Computed values

## Ca2RuAuN [P4/mmm], 197Au Mössbauer spectrum
r2SCAN results
quadrupole splitting (Au): 1.29 mm/s
field gradient Vzz (Au): 12.1 ×10²¹ V/m²
field gradient's asymmetry (Au): 0.00

## Nb3Si(100)/K3AuO(100) junction
r²SCAN+rVV10 results
remark: this method failed a lab check: work of separation
work of separation: 2.36 J/m²

## BaAg2GeSeS3 [P1]
r²SCAN+rVV10 results
rms displacement along one axis at 0 K (Ag): 0.055 Å
rms displacement along one axis at 0 K (Ba): 0.042 Å
rms displacement along one axis at 0 K (Ge): 0.042 Å
rms displacement along one axis at 0 K (Se): 0.045 Å
rms displacement along one axis at 0 K (S): 0.055 Å

## SrHfTaIr2 [I-4m2]
r2SCAN results
field gradient Vzz (Ir): -23.9 ×10²¹ V/m²
field gradient's asymmetry (Ir): 0.34
quadrupole coupling size (Ir): 471 MHz
highest NQR line (Ir): 240 MHz

## V3Ga2Al [Cmmm]
r2SCAN results
remark: The state that began with all its spins parallel has lost its moments, and lies 75 meV per spin above this order in r2SCAN, which is far less than parallel spins do in the model. So its spins don't follow the model, and none of these values can be relied on
fastest magnon speed: 160 km/s

## Ca4SiN [Cmcm]
r²SCAN+rVV10 results
magnetic moment: 0.0 μB per atom

## CuAg5Au2 [Pbam], 197Au Mössbauer parameters
r2SCAN results
quadrupole splitting (Au): -0.60 mm/s
field gradient Vzz (Au): -5.61 ×10²¹ V/m²
field gradient's asymmetry (Au): 0.27

## Hf3O3N2 [Cm], C on O's site, site 2a at 0.17 0 0.87, in the growth that favours it most
r²SCAN with HSE06 band edges results
remark: further charges may be stable
formation energy with Fermi level at valence band top (charge +3): -0.32 eV
formation energy with Fermi level at valence band top (charge +2): 0.67 eV
formation energy with Fermi level at valence band top (charge +1): 2.41 eV
formation energy with Fermi level at valence band top (charge 0): 4.62 eV
formation energy with Fermi level at valence band top (charge -1): 5.78 eV
formation energy with Fermi level at valence band top (charge -2): 7.25 eV

## Ag3Zn4F12 [Im-3]
r2SCAN results
spin wave stiffness: 62 meV Å²
exchange stiffness: 0.10 pJ/m

## AuSi [C2/m], 197Au Mössbauer parameters
r2SCAN results
quadrupole splitting (Au): 5.07 mm/s
field gradient Vzz (Au): 47.5 ×10²¹ V/m²
field gradient's asymmetry (Au): 0.19

## Sr4AlNbO8 [P21/c], tungsten atom occupying a niobium lattice site (WNb)
HSE06 results
transition level below conduction band (0/-1): 0.54 eV

## CrNi2Pd [P4/mmm]
r²SCAN+SOC results
orbital moments (spins along c, Cr): -0.004 μB
orbital moments (spins along a, Cr): 0.005 μB

## In2O3(100)/Rb2CaH4(001) junction
r²SCAN+rVV10 results
work of separation: 1.13 J/m²
interface dipole: 2.72 eV

## RhPt2Cu [P4/mmm]
r2SCAN results
field gradient Vzz (Pt): -2.94 ×10²¹ V/m²
field gradient's asymmetry (Pt): 0.84

## CaZrTiIr2 [I-4m2], 193Ir Mössbauer parameters
r2SCAN results
quadrupole splitting (Ir): -4.35 mm/s
field gradient Vzz (Ir): -28.0 ×10²¹ V/m²
field gradient's asymmetry (Ir): 0.22

## Na4PaO5 [I4/m]
HSE06 results
computed band gap: 0.5 eV